formula; space group; system; theory; remark; average nearest-neighbor outward relaxation at the defect site [Å]; max. displacement of host atoms [Å]
YCo4Ga8; I4/mmm; neutral Ga vacancy (14-fold site), 26-atom cell; DFT-r2SCAN; -; -0.023; 0.526
LaScAl₂; Fm-3m; point defect Sc(Al)×, 32-atom supercell; DFT-r2SCAN; -; 0.068; 0.132
Ti₃MoRuCo; P4mm; point defect v(Ti)× (next to 4 Co, 4 Ru and 6 Ti), 24-atom supercell; DFT-r2SCAN; -; -0.010; 0.237
ordered W₀.₇₅Mo₀.₂₅S₀.₅Te₁.₅; Pmm2; point defect S(Mo)×, 48-atom supercell; r2SCAN+rVV10; -; 0.099; 0.208
GeSi₃C₃Sn; Pm; point defect Sn(Ge)×, 32-atom supercell; DFT-r2SCAN; -; 0.123; 0.140
MnIr₃; I4/mmm; point defect v(Ir)× (site 2 of 2), 32-atom supercell; DFT-r2SCAN; -; -0.030; 0.088
Ca8As5Se; I-4; neutral Ca vacancy (site 1 of 2), 28-atom cell; DFT-r2SCAN; -; -0.014; 1.252
Ca₂RhIn₃; P6₃/mmc; point defect v(Ca)×, 36-atom supercell; DFT-r2SCAN; -; -0.026; 0.176
BaLa2Zn3; P4/mmm; neutral Zn vacancy (13-fold site), 24-atom cell; DFT-r2SCAN; -; 0.009; 0.199
In₄Al₃AsSb₆; P1; point defect As(In)× (site 3 of 4), 28-atom supercell; DFT-r2SCAN; -; 0.000; 0.104
Sr₂MnWO₆; P2₁/c; point defect v(O)× (site 1 of 3), 40-atom supercell; DFT-r2SCAN; not the ground state; 0.033; 0.181
HfWMo₂Si₈; Cmmm; point defect v(Si)× (next to 4 Mo, 5 Si and 1 W), 24-atom supercell; DFT-r2SCAN; -; -0.035; 0.142
Fe4RhPd4; I4/mmm; neutral Rh-on-Pd antisite, 27-atom cell; DFT-r2SCAN; -; -0.013; 0.047
In₄Bi₃; R-3; point defect Bi(In)× (site 1 of 3), 28-atom supercell; DFT-r2SCAN; -; 0.035; 0.132
Mo₂Ir₅Pt; Amm2; point defect v(Mo)× (site 1 of 2), 32-atom supercell; DFT-r2SCAN; -; -0.004; 0.042
Pd2Cu13; P-1; neutral Cu vacancy (site 4 of 7), 30-atom cell; DFT-r2SCAN; -; -0.019; 0.063